According to r²SCAN+rVV10, the ligand transfer F* + SiBr4 → Br* + SiFBr3, which hands Br to a top Mg atom (originally bonded to 5 F) on MgF2 surface with (110) orientation (A = 1.58 nm² per surface cell) (remark: this method missed its lab check on barriers) has an activation barrier relative to the adsorbed state of 0.68 eV, a transition-state energy relative to the separated reactants of -0.09 eV and an ETS − E_products(ads) of 0.52 eV.